Crystal & Space group & System & Method & Atomic volume [A^3/atom] \\
\hline
Ge$_{3}$Si$_{3}$N$_{8}$ & Pm & -2% equibiaxial strain in (010) & DFT-PBEsol & 11.0 \\